Calculated properties

When KBBF in R32 is calculated with DFT-r2SCAN (remark: without LO-TO splitting), the highest zone-center phonon frequency is 1312 cm-1.
We ran DFT-r2SCAN on fluorite-type niobium dihydride in Fm$\bar{3}$m (remark: without LO-TO splitting) and found that its highest zone-center phonon frequency is 1291 cm-1.